DFT results

## Pb2(C2O4)Cl2 [C2/m]
r2SCAN+rVV10 results
atomic volume: 16.1 Å³/atom